{"compound": "SbAsTe₃", "space_group": "C2/m, #12", "system": "S substitutional on Sb, substitution level 1/6", "method": "HSE06+D3(BJ)", "calculated HOMO-LUMO energy gap ΔE_HL [eV]": 0.000}
{"compound": "ZrPdAs", "space_group": "P6₃/mmc, #194", "system": "Hf substitutional on Zr (site 1 of 2), substitution level 1/16", "method": "HISS", "calculated HOMO-LUMO energy gap ΔE_HL [eV]": 0.047}
{"compound": "CdHg2ZnTe4", "space_group": "P-4m2", "system": "Sb substituting for Cd, 1 in 4", "method": "LDA", "calculated HOMO-LUMO energy gap ΔE_HL [eV]": 0.000}
{"compound": "Li₄CdP₂", "space_group": "R3̄m, #166", "system": "neutral P on the Cd site, 28-site supercell", "method": "PBEsol+D3", "remark": "doubtful: the moment doesn't fit the electron count, so bands are partly filled on this k-mesh", "calculated HOMO-LUMO energy gap ΔE_HL [eV]": 0.000}
{"compound": "Ag₂TlAlS₄", "space_group": "I4̄, #82", "system": "Ge substitutional on Al, substitution level 1/4", "method": "r²SCAN", "remark": "doubtful: a missing or small moment may come from starting with too little spin, or none", "calculated HOMO-LUMO energy gap ΔE_HL [eV]": 0.000}
{"compound": "Nb₂FePtSn₂", "space_group": "I4̄2d, #122", "system": "neutral Nb on the Fe site, 24-site supercell", "method": "r²SCAN", "calculated HOMO-LUMO energy gap ΔE_HL [eV]": 0.000}
{"compound": "Cs2SrMgBi2", "space_group": "P-4m2", "system": "neutral Sr vacancy, 24-atom cell", "method": "DD-r2SCANH", "calculated HOMO-LUMO energy gap ΔE_HL [eV]": 0.000, "net spin magnetization integrated over the cell [μB]": 2, "largest single-site spin moment (m_max) [μB]": 0.275}
{"compound": "Cu₂CdSiSe₂Te₂", "space_group": "C2, #5", "system": "Sb substitutional on Si, substitution level 1/5", "method": "TM", "calculated HOMO-LUMO energy gap ΔE_HL [eV]": 0.000}
{"compound": "ZnMoF6", "system": "sheet", "method": "HISS", "calculated HOMO-LUMO energy gap ΔE_HL [eV]": 3.503, "largest single-site spin moment (m_max) [μB]": 1.302}
{"compound": "magnesium orthogermanate (Mg₂GeO₄)", "space_group": "I4₁/amd, #141", "system": "Ru substitutional on Ge, substitution level 1/4", "method": "TASK", "calculated HOMO-LUMO energy gap ΔE_HL [eV]": 1.213}
{"compound": "Hg₂Zn₃Se₅", "space_group": "Cm, #8", "system": "Cd substitutional on Zn (site 1 of 3), substitution level 1/9", "method": "BEEF-vdW", "calculated HOMO-LUMO energy gap ΔE_HL [eV]": 0.000}
{"compound": "Hg2SeTe", "space_group": "P-4m2", "method": "r2SCAN+rVV10", "calculated HOMO-LUMO energy gap ΔE_HL [eV]": 0.000}
{"compound": "Ga₅Al₃P₈", "space_group": "Pm, #6", "system": "neutral P on the Al site (site 2 of 3), 32-site supercell", "method": "PBEsol", "calculated HOMO-LUMO energy gap ΔE_HL [eV]": 0.000}
{"compound": "Ga19Sn2P15Sb6", "space_group": "Cm", "system": "close pair", "method": "r2SCAN-L", "calculated HOMO-LUMO energy gap ΔE_HL [eV]": 0.000}
{"compound": "MgLa₄Ru", "space_group": "F4̄3m, #216", "system": "Pt substitutional on Ru, substitution level 1/4", "method": "r2SCAN+rVV10", "calculated HOMO-LUMO energy gap ΔE_HL [eV]": 0.000}
{"compound": "InGaSTe", "space_group": "P6̄m2, #187", "system": "Sb substitutional on Te, substitution level 1/8", "method": "LDA", "remark": "doubtful: the moment doesn't fit the electron count, so bands are partly filled on this k-mesh", "calculated HOMO-LUMO energy gap ΔE_HL [eV]": 0.000}